Calculated properties

orthorhombic PbO (100)/rhombohedral Al2O3 (0001) junction | r2SCAN+rVV10 | ideal work of separation 0.914 J m⁻² | minimum interfacial distance 1.80 Å | interface dipole Δ -1.38 eV
monoclinic SrSiO3 (10-1)/rhombohedral Sb2Te3 (0001) junction | r2SCAN+rVV10 | ideal work of separation 0.294 J m⁻² | minimum interfacial distance 3.00 Å | interface dipole Δ -0.0381 eV
F-43m ZnS(110) on R3c LiTaO3(11-20) | r2SCAN+rVV10 | ideal work of separation 1.19 J m⁻² | minimum interfacial distance 1.98 Å | interface dipole Δ 0.0128 eV
P4/nmm CaHI(001) on P63/mmc MoSe2(0001) | r2SCAN+rVV10 | ideal work of separation 0.246 J m⁻² | minimum interfacial distance 3.87 Å | interface dipole Δ -0.0309 eV
BL CuSe2Br | r2SCAN+rVV10 | W_sep 0.270 J m⁻² | ks 20.1 GPa/nm | vdW gap between facing atomic planes 2.30 Å
orthorhombic CsS (011)/trigonal ZrS2 (0001) junction | r2SCAN+rVV10 | ideal work of separation 0.333 J m⁻² | minimum interfacial distance 3.46 Å | interface dipole Δ -2.49 eV
rhombohedral RbTmS2 (0001)/hexagonal MoTe2 (0001) junction | r2SCAN+rVV10 | ideal work of separation 0.217 J m⁻² | minimum interfacial distance 3.74 Å | interface dipole Δ -2.16 eV
P63/mmc InGaO3(0001) on I4/mmm Bi2O2Te(112) | r2SCAN+rVV10 | ideal work of separation 1.01 J m⁻² | minimum interfacial distance 1.87 Å | interface dipole Δ 0.265 eV
orthorhombic SrSn (010)/tetragonal CsN3 (101) junction | r2SCAN+rVV10 (remark: this method failed a lab check: work of separation) | ideal work of separation 0.415 J m⁻²
cubic CaS (100)/antifluorite K2Te (110) junction | r2SCAN+rVV10 | ideal work of separation 0.388 J m⁻² | minimum interfacial distance 3.19 Å | interface dipole Δ 0.301 eV
tetragonal AgLaOS (001)/cubic SiGe (110) junction | r2SCAN+rVV10 | ideal work of separation 1.37 J m⁻² | minimum interfacial distance 2.42 Å | interface dipole Δ -0.691 eV
P63/mmc MnTe(0001) on R-3m Sb2Te3(0001) | r2SCAN+rVV10 | ideal work of separation 0.210 J m⁻² | minimum interfacial distance 4.07 Å | interface dipole Δ -0.148 eV